First-principles data

[PBEsol] ScCuOTe (Pmm2, #25), +3% biaxial strain in (001), no Poisson relaxation: average nearest-neighbor distance = 2.227 Å, shortest Te–neighbor distance in the first coordination shell = 2.567 Å, longest Te bond length in the first coordination shell = 2.567 Å
[PBE] ordered Ge0.25Si0.75O2 (C2/m, #12), using the SnSi3O8 cell parameters: average nearest-neighbor distance = 1.832 Å, average Ge-site bond length (6 nearest neighbors) = 1.942 Å
[PBE] RuCoNi3Al5 (Amm2, #38), +3% uniaxial deformation along [010], cell otherwise fixed: average nearest-neighbor distance = 2.508 Å, shortest Ni–neighbor distance in the first coordination shell = 2.495 Å, longest Ni bond length in the first coordination shell = 2.974 Å
[PBE] WTiCGe (R3m, #160), using the WTiCSi cell parameters: average nearest-neighbor distance = 2.253 Å, average Ge-site bond length (12 nearest neighbors) = 2.909 Å
[PBE] HfTi6C7 (R-3m, #166), -4.5% biaxial strain in (0001), no Poisson relaxation: average nearest-neighbor distance = 2.120 Å, shortest Ti–neighbor distance in the first coordination shell = 2.111 Å, longest Ti bond length in the first coordination shell = 2.114 Å
[LDA] TeMoO6, 2D sheet (remark: doubtful): average nearest-neighbor distance = 1.828 Å, thickness t measured between outermost atomic centres = 6.356 Å, a-axis lattice constant = 3.728 Å, average Te-site bond length (5 nearest neighbors) = 1.918 Å
[r²SCAN] InGa3Al2N6 (Cm, #8), +2% uniaxial deformation along [010], cell otherwise fixed: average nearest-neighbor distance = 1.944 Å, shortest In–neighbor distance in the first coordination shell = 2.094 Å, longest In bond length in the first coordination shell = 2.141 Å
[PBEsol] Rb4HCl3 (P4/mmm, #123), -1.5% biaxial strain in (100), no Poisson relaxation: average nearest-neighbor distance = 3.107 Å, shortest H–neighbor distance in the first coordination shell = 3.026 Å, longest H bond length in the first coordination shell = 3.206 Å